Computed values

Task: estimate the DFT-HSE06 result for HfRhPdSn (F-43m) (on the lattice of HfRhNiSn) (remark: without LO-TO splitting).
Answer: maximum zone-center phonon frequency (no LO-TO splitting) 181 1/cm

Q: What does DFT-PBEsol give for HfTiIr2Ag2Ga2 (P-4m2)?
A: The K0 is 182 GPa.

Q: What does DFT-PBEsol give for Nb₄Rh₄Sn₃Sb (No. 215) (remark: without LO-TO splitting)?
A: The maximum zone-center phonon frequency (no LO-TO splitting) is 227 1/cm.

Q: What does OFR2 give for NbIr₃ (No. 221) (+3% uniaxial strain along [110])?
A: The computed band gap is 0.00 eV.

Q: What does DFT-r2SCAN give for Heusler FeCo₂Ge?
A: The N(E) within ~0.2 eV of EF is 0.154 states/eV per atom, the mean Fermi velocity ⟨vF⟩ is 9.837 10⁵ m/s, the spin polarization ratio near the Fermi energy is 96.77 % and the max. atomic spin moment ms is 3.143 μB.

Task: estimate the DFT-r2SCAN result for delafossite LaCuO2 (R-3m) (+3% uniaxial strain along [11-20], other dimensions held).
Answer: computed Eg^dir 2.683 eV

Q: What does PET-OMat-S (machine-learned potential) give for GaAl₃BAs₅ (No. 160) (-0.75% biaxial strain in the (0001) plane)?
A: The softest optical mode frequency at q = 0 (negative if unstable) is 48.16 1/cm.

Task: estimate the DFT-r2SCAN result for TiV2Ir (P42/mmc).
Answer: N(E) within ~0.2 eV of EF 0.794 states/eV per atom

Q: What does rMS-RPBEl give for VRh4 (I4/m)?
A: The enthalpy of formation is -0.27 eV atom⁻¹.

Q: What does DFT-PBEsol give for Mg₂ZnC₃N₆ (No. 12) (at 8 GPa)?
A: The static relative permittivity is 9.6.

Q: What does DFT (LDA) give for BaBi2ZrO6 (R-3) (at 4.5 GPa)?
A: The computed band gap is 2.31 eV.

Task: estimate the HSE06+D3 result for tetrabromosilane (SiBr₄) (No. 121) (at 4 GPa) (remark: without LO-TO splitting).
Answer: maximum zone-center phonon frequency (no LO-TO splitting) 495 1/cm

Task: estimate the PET-MAD-S 1.6 (machine-learned potential) result for Y₂In₂S (No. 166) (+2% biaxial strain in the (0001) plane).
Answer: strain energy 5.589 meV per atom and half-trace of the in-plane stress tensor (compression negative) 1.622 GPa

Q: What does PET-OMat-S (machine-learned potential) give for Hg₃S₂Se (No. 15) (on the lattice of Pb3S2Se) (remark: without LO-TO splitting)?
A: The maximum zone-center phonon frequency (no LO-TO splitting) is 318 1/cm.

Q: What does optB88-vdW give for LaY₃Pd₄O₁₀ (No. 6) (+1.2% biaxial strain in the (001) plane)?
A: The computed Eg^dir is 1.187 eV.

Q: What does PET-OMAD-S+D3(BJ) (machine-learned potential) give for HRhS₂ (No. 31) (remark: without LO-TO splitting)?
A: The maximum zone-center phonon frequency (no LO-TO splitting) is 2458 1/cm.

Q: What does LDA+SOC give for Ag2CdI4 (I-42m)?
A: The enthalpy of formation is -0.60 eV atom⁻¹.

Task: estimate the DFT-r2SCAN result for Li₂Mg₂TlGaO₆ (No. 5) (-0.75% biaxial strain in the (001) plane).
Answer: longest Li–neighbour distance in the first coordination sphere 2.303 Å and out-of-plane strain normal to (001) 0.345 %

Q: What does DFT-PBEsol give for BaLa₂Ag (No. 99) (remark: without LO-TO splitting)?
A: The maximum zone-center phonon frequency (no LO-TO splitting) is 104 1/cm.

Q: What does SG4 give for Cd₂Zn₂S₃Te (No. 160)?
A: The enthalpy of formation is -0.50 eV atom⁻¹.

Task: estimate the PET-OMAD-S (machine-learned potential) result for Y₂RhGe (No. 38) (on the lattice of Y2AuGe) (remark: without LO-TO splitting).
Answer: maximum zone-center phonon frequency (no LO-TO splitting) 194 1/cm

Q: What does optPBE-vdW give for Si₂Sb₂Te₃Se₃ (No. 1)?
A: The enthalpy of formation is -0.22 eV atom⁻¹.

Q: What does DD-RSH-CAM give for M'-lutetium tantalate (No. 13)?
A: The computed band gap is 7.09 eV.

Task: estimate the vdW-DF3-opt2 result for TaCuAl (No. 74).
Answer: N(E) within ~0.4 eV of EF 0.596 states/eV per atom

Task: estimate the GW (G0W0@r2SCAN) result for KCu₃Se₂ (No. 164) (on the lattice of RbCu3Se2).
Answer: computed Eg^dir 2.024 eV

Task: estimate the vdW-DF result for AuAl (No. 62).
Answer: softest optical mode frequency at q = 0 (negative if unstable) 39.62 1/cm

Task: estimate the HSE03+SOC result for Ta2W2Nb (C2/m).
Answer: computed band gap 0.00 eV

Task: estimate the DFT-r2SCAN result for MgIrCuGa (No. 216).
Answer: N(E) within ~0.2 eV of EF 0.353 states/eV per atom and mean Fermi velocity ⟨vF⟩ 8.282 10⁵ m/s

Task: estimate the MACE-MPA-0+D3(BJ) (machine-learned potential) result for CuAgTe₄O₁₀ (No. 2) (remark: without LO-TO splitting).
Answer: maximum zone-center phonon frequency (no LO-TO splitting) 646 1/cm

Task: estimate the BEEF-vdW result for Au₂AgGa (No. 166).
Answer: enthalpy of formation -0.05 eV atom⁻¹

Task: estimate the DFT-PBEsol result for Ba₄Ag₂AsP (No. 10).
Answer: K0 23 GPa

Task: estimate the PET-MAD-S 1.6 (machine-learned potential) result for CdZn3STe3 (R3m).
Answer: K0 49 GPa